Calculated properties

Q: What does r2SCAN+rVV10 + harmonic transition-state theory on rescaled r2SCAN geometries and vibrations give for Cl_i diffusion in cubic RuSi (Pm-3m) (remark: not checked against measurements; the small cell strains the interstitial, raising its energy; the small cell strains the saddle, raising its energy; most of the impurity would be trapped at vacancies, so a measured diffusivity would be lower)?
A: The base-10 logarithm of the diffusivity D (m²/s) at 100 °C is -17.2, the base-10 logarithm of the diffusivity D (m²/s) at 400 °C is -12.5, the base-10 logarithm of the diffusivity D (m²/s) at 800 °C is -10.3, the activation energy for diffusion from the Arrhenius slope at 400 °C is 0.78 eV and the base-10 logarithm of the Arrhenius prefactor for diffusion in m²/s at 400 °C is -6.6.

Task: estimate the RPBE + harmonic transition-state theory on rescaled r2SCAN geometries and vibrations result for P_i diffusion in cubic W (Im-3m) (remark: not checked against measurements; the barrier differs much at the rougher settings that chose the path; most of the impurity would be trapped at vacancies, so a measured diffusivity would be lower).
Answer: base-10 logarithm of the diffusivity D (m²/s) at 100 °C -11.7, base-10 logarithm of the diffusivity D (m²/s) at 400 °C -9.7, base-10 logarithm of the diffusivity D (m²/s) at 800 °C -8.8, activation energy for diffusion from the Arrhenius slope at 400 °C 0.32 eV and base-10 logarithm of the Arrhenius prefactor for diffusion in m²/s at 400 °C -7.3

Q: What does r2SCAN + harmonic transition-state theory give for C migration by the interstitial mechanism in TiSi2 (Fddd) (with a the shortest axis and c the longest, in the fastest direction, along [100]) (remark: not checked against measurements; the barrier for three-dimensional diffusion is at rougher settings)?
A: The base-10 logarithm of the diffusivity D (m²/s) at 100 °C is -20.2, the base-10 logarithm of the diffusivity D (m²/s) at 400 °C is -14.1, the base-10 logarithm of the diffusivity D (m²/s) at 800 °C is -11.3, the activation energy for diffusion from the Arrhenius slope at 400 °C is 1.02 eV and the base-10 logarithm of the Arrhenius prefactor for diffusion in m²/s at 400 °C is -6.5.

Q: What does RPBE + harmonic transition-state theory on rescaled r2SCAN geometries and vibrations give for C migration by the interstitial mechanism in Ni2Al3 (P-3m1) (in the fastest direction, within the (001) plane) (remark: not checked against measurements)?
A: The base-10 logarithm of the diffusivity D (m²/s) at 100 °C is -12.6, the base-10 logarithm of the diffusivity D (m²/s) at 400 °C is -9.8, the base-10 logarithm of the diffusivity D (m²/s) at 800 °C is -8.5, the activation energy for diffusion from the Arrhenius slope at 400 °C is 0.46 eV and the base-10 logarithm of the Arrhenius prefactor for diffusion in m²/s at 400 °C is -6.4.

Task: estimate the r2SCAN + harmonic transition-state theory result for one additional O atom incorporated in an amorphous Ru72B28 matrix (averaged over the simulated samples, no tunneling contribution) (remark: not checked against measurements; leaves out a cell with no converged saddle; for H in metallic glasses such barriers are mostly above the measured ones; a learned potential made the glass; may be off by several orders of magnitude).
Answer: decimal logarithm of diffusivity D in m²·s⁻¹ at T = 25 °C -33.5, decimal logarithm of diffusivity D in m²·s⁻¹ at T = 100 °C -28.2 and decimal logarithm of diffusivity D in m²·s⁻¹ at T = 400 °C -18.6

Q: What does RPBE + harmonic transition-state theory on rescaled r2SCAN geometries and vibrations give for O_i diffusion in cubic AlIr (Pm-3m) (remark: not checked against measurements; the real crystal is probably full of vacancies, unlike this ideal one; most of the impurity would be trapped at vacancies, so a measured diffusivity would be lower)?
A: The base-10 logarithm of the diffusivity D (m²/s) at 100 °C is -9.6, the base-10 logarithm of the diffusivity D (m²/s) at 400 °C is -8.4, the base-10 logarithm of the diffusivity D (m²/s) at 800 °C is -7.9, the activation energy for diffusion from the Arrhenius slope at 400 °C is 0.19 eV and the base-10 logarithm of the Arrhenius prefactor for diffusion in m²/s at 400 °C is -7.0.

Task: estimate the PBEsol + harmonic transition-state theory on rescaled r2SCAN geometries and vibrations result for one additional F atom incorporated in an amorphous TiN matrix (averaged over the simulated samples, no tunneling contribution) (remark: not checked against measurements; a cell of the glass isn't fully settled; a most stable site has a host atom moved to another place, and a lower one may have been missed; for H in metallic glasses such barriers are mostly above the measured ones; a learned potential made the glass; may be off by several orders of magnitude).
Answer: decimal logarithm of diffusivity D in m²·s⁻¹ at T = 25 °C -55.2, decimal logarithm of diffusivity D in m²·s⁻¹ at T = 100 °C -45.5 and decimal logarithm of diffusivity D in m²·s⁻¹ at T = 400 °C -28.3

Task: estimate the RPBE + harmonic transition-state theory on rescaled r2SCAN geometries and vibrations result for one additional O atom incorporated in an amorphous TaC matrix (averaged over the simulated samples, no tunneling contribution) (remark: not checked against measurements; the glass itself settled at a site, which makes this unsure; a most stable site has a host atom moved to another place, and a lower one may have been missed; for H in metallic glasses such barriers are mostly above the measured ones; a learned potential made the glass; may be off by several orders of magnitude).
Answer: decimal logarithm of diffusivity D in m²·s⁻¹ at T = 25 °C -60.0, decimal logarithm of diffusivity D in m²·s⁻¹ at T = 100 °C -49.3 and decimal logarithm of diffusivity D in m²·s⁻¹ at T = 400 °C -30.3

Task: estimate the RPBE + harmonic transition-state theory on rescaled r2SCAN geometries and vibrations result for N migration by the interstitial mechanism in Ru2Al3 (I4/mmm) (in the slowest direction, along [001]) (remark: not checked against measurements; reaching this path from the most stable site may cost more).
Answer: base-10 logarithm of the diffusivity D (m²/s) at 100 °C -33.5, base-10 logarithm of the diffusivity D (m²/s) at 400 °C -21.0, base-10 logarithm of the diffusivity D (m²/s) at 800 °C -15.3, activation energy for diffusion from the Arrhenius slope at 400 °C 2.07 eV and base-10 logarithm of the Arrhenius prefactor for diffusion in m²/s at 400 °C -5.6

Task: estimate the r2SCAN + harmonic transition-state theory result for O_i diffusion in hexagonal Zr (P6_3/mmc) (along the slowest axis, only weakly anisotropic) (remark: this method missed its lab check on diffusivities).
Answer: base-10 logarithm of the diffusivity D (m²/s) at 100 °C -33.6, base-10 logarithm of the diffusivity D (m²/s) at 400 °C -21.3, base-10 logarithm of the diffusivity D (m²/s) at 800 °C -15.7, activation energy for diffusion from the Arrhenius slope at 400 °C 2.03 eV and base-10 logarithm of the Arrhenius prefactor for diffusion in m²/s at 400 °C -6.1

Q: What does r2SCAN + harmonic transition-state theory give for O migration by the interstitial mechanism in PtAl2 (Fm-3m) (remark: not checked against measurements; a lower, broken-up form of the interstitial isn't counted)?
A: The base-10 logarithm of the diffusivity D (m²/s) at 100 °C is -10.4, the base-10 logarithm of the diffusivity D (m²/s) at 400 °C is -9.0, the base-10 logarithm of the diffusivity D (m²/s) at 800 °C is -8.3, the activation energy for diffusion from the Arrhenius slope at 400 °C is 0.24 eV and the base-10 logarithm of the Arrhenius prefactor for diffusion in m²/s at 400 °C is -7.2.

Q: What does PBEsol + harmonic transition-state theory on rescaled r2SCAN geometries and vibrations give for an extra C atom in amorphous Ti42Si8N50 (mean over cells, no tunneling) (remark: not checked against measurements; the glass itself settled at a saddle, which makes this unsure; a site's energy may be too low, if the glass itself settled; for H in metallic glasses such barriers are mostly above the measured ones; a learned potential made the glass; may be off by several orders of magnitude)?
A: The decimal logarithm of diffusivity D in m²·s⁻¹ at T = 25 °C is -64.5, the decimal logarithm of diffusivity D in m²·s⁻¹ at T = 100 °C is -52.9 and the decimal logarithm of diffusivity D in m²·s⁻¹ at T = 400 °C is -32.2.